Simulation summary

V_O with NH added, near the amorphous SiO$_2$/amorphous InGaZnO$_4$ interface, 2.2 Å into the a-InGaZnO$_4$ from interface 1 | TASK (remark: one site in one model; a metastable level in HSE06; the glass itself may hold the carrier; includes a wider rearrangement of the stack; the same calculation in HSE06 missed its lab check) | transition level above valence band of amorphous InGaZnO4 (+2/+1) 0.25 eV
Zn-on-Al substitutional defect near the amorphous Al$_2$O$_3$/amorphous InGaZnO$_4$ heterointerface, a-Al$_2$O$_3$ side, 5.0 Å from interface 1, site with 5 O nearest neighbors | r²SCAN (remark: one site in one model; the glass itself may hold the carrier; not converged with the cell's size; the same calculation in HSE06 missed its lab check) | transition level above valence band of amorphous InGaZnO4 (0/-1) 0.92 eV